Task: estimate the r²SCAN result for Ba<sub>5</sub>Si<sub>2</sub>N<sub>6</sub> [P2<sub>1</sub>2<sub>1</sub>2<sub>1</sub>].
Answer: calculated band gap 1.9 eV

Task: estimate the evGW0 result for RuIn<sub>3</sub> [P4<sub>2</sub>/mnm].
Answer: calculated band gap 0.5 eV

Q: What does HSE06 give for LaSbS<sub>3</sub> [Pnma]?
A: The calculated band gap is 1.6 eV.

Q: What does G0W0 with spin-orbit coupling give for Ca<sub>6</sub>ZrSe<sub>8</sub> [Fm-3m]?
A: The calculated band gap is 3.1 eV.

Q: What does r²SCAN+rVV10 give for BiBr2F [Immm]?
A: The calculated band gap is 3.0 eV.

Q: What does HSE06 give for PbMo2O5(SeO3)2 [P-1]?
A: The calculated band gap is 3.7 eV.

Q: What does r²SCAN+rVV10 give for Ba<sub>6</sub>GeO<sub>2</sub> [C2/m]?
A: The calculated band gap is 0.0 eV.

Task: estimate the HSE06 result for La2ReO5 [I4/m].
Answer: calculated band gap 2.2 eV

Q: What does HSE06 give for CuHg<sub>2</sub>AlTe<sub>4</sub> [I-4]?
A: The calculated band gap is 1.0 eV.

Q: What does r²SCAN give for Heusler Cu<sub>2</sub>TiAl?
A: The calculated band gap is 0.0 eV.

Q: What does PBEsol give for FeNiSi [Pnma]?
A: The calculated band gap is 0.0 eV.

Task: estimate the HSE06 result for zinc-blende CdS [F-43m].
Answer: calculated band gap 2.1 eV
In the lab, it shows a band gap of 2.4 eV (sphalerite).

Task: estimate the HSE06 result for Ti<sub>2</sub>Sn<sub>3</sub>O<sub>10</sub> [P-42<sub>1</sub>m].
Answer: calculated band gap 3.4 eV

Task: estimate the r²SCANh result for Cu<sub>16</sub>ScIn<sub>7</sub>Al<sub>8</sub>Se<sub>16</sub>S<sub>16</sub> [P1].
Answer: calculated band gap 1.8 eV

Task: estimate the r²SCAN result for CuCd<sub>2</sub>GaTe<sub>4</sub> [I-42m].
Answer: calculated band gap 0.8 eV

Q: What does an optimally tuned hybrid with spin-orbit coupling give for AgCdGaTe<sub>3</sub> [C222<sub>1</sub>]?
A: The calculated band gap is 1.3 eV.

Task: estimate the DD-r²SCANH with spin-orbit coupling result for ordered Ga<sub>0.75</sub>Al<sub>0.25</sub>P [I-42m].
Answer: calculated band gap 2.4 eV

Task: estimate the HSE06 result for ordered Mg<sub>0.5</sub>Hg<sub>0.25</sub>Zn<sub>0.25</sub>S [I-4].
Answer: calculated band gap 3.0 eV

Q: What does an optimally tuned hybrid with spin-orbit coupling give for Cu<sub>2</sub>MgIn<sub>2</sub>S<sub>5</sub> [Cm]?
A: The calculated band gap is 1.5 eV.

Q: What does r²SCAN give for Zn<sub>5</sub>Al<sub>7</sub> [Pmm2]?
A: The calculated band gap is 0.0 eV.

Q: What does HSE06 give for cubic pyrochlore Ca<sub>2</sub>Ta<sub>2</sub>O<sub>7</sub>?
A: The calculated band gap is 3.8 eV.

Task: estimate the HSE06 result for Na<sub>5</sub>BiO<sub>5</sub> [C2/m].
Answer: calculated band gap 2.5 eV

Task: estimate the HSE06 result for Zn<sub>2</sub>SnO<sub>4</sub> [R-3].
Answer: calculated band gap 2.9 eV

Task: estimate the r²SCAN result for FeIn(BO<sub>3</sub>)<sub>2</sub> [R-3].
Answer: calculated band gap 1.9 eV